Computed values

HSE06 predicts that vacancy on a fourfold site neighboring Mg in HfO2 for Δμ(O) = −2 eV has a first-electron thermal trap depth below the CBM of 1.68 eV, a lattice relaxation energy for the first electron of 1.27 eV and a correlation energy U of the defect center of 0.417 eV.

VASP (PBEsol) gives lithium-doped ZnO with a dopant concentration of 10^16 cm⁻³, annealed at 800 °C after growth at 800 °C, an anion share of 1 and a hydrogen partial pressure of 10^0 bar (remark: hydrogen from H2 or its compound with the anion, whichever gives it the lower chemical potential) a position of the Fermi level at 300 K of 0.252 eV, an acceptor energy level of 0.234 eV, a log₁₀ solid solubility (cm⁻³) of 20.86 and a chemical-potential supersaturation of -1.47 eV.

GGA-PBE predicts that Ge1 Th2 (2 1 1) (I4/mcm) has a work function of 3.46 eV.

LDA gives Ac1 Te1 (Pm-3m) a volume of 31.3 Å³ per atom.